First-principles data

According to M05, rhombohedral CsYTe2 (space group R3m) has a calculated smallest direct gap of 3.389 eV.
According to DSH, CaC2-type BaO2 has a calculated smallest direct gap of 5.473 eV.
At the PBEsol level, triclinic ordered Zn0.75Cd0.25S0.25Se0.5Te0.25 (space group P1) (uniaxial strain ∥ [001]: +1.6%, transverse dimensions constant) shows a calculated smallest direct gap of 0.886 eV.
At the HSE06 level, trigonal ordered Cd0.5Mg0.5Se0.25Te0.75 (space group P3m1) ([1-100]–[11-20] shear strain: +3%) shows a calculated smallest direct gap of 1.950 eV.
According to HISS, trigonal KIrTe2 (space group P-3m1) has a calculated smallest direct gap of 2.291 eV.
At the SCAN level, trigonal AlSnTe3 (space group P-31m) (cell parameters taken from AlGeTe3) shows a calculated smallest direct gap of 0.758 eV.
At the DD-r2SCANH level, tetragonal Ba3PtO4 (space group I4/mmm) (-0.5% isotropic strain within the (001) plane) shows a calculated smallest direct gap of 3.611 eV.
At the B3LYP level, rhombohedral ordered AlAs0.75Sb0.25 (space group R3m) shows a calculated smallest direct gap of 1.933 eV.